formula  space group  case  theory  mean bond length at the Ta site for 6-fold coordination [angstrom]  mean bond length at the Nb site for 6-fold coordination [angstrom]
NbTaY2O8  P2, #3  1/1 superlattice  PBEsol  2.019  2.022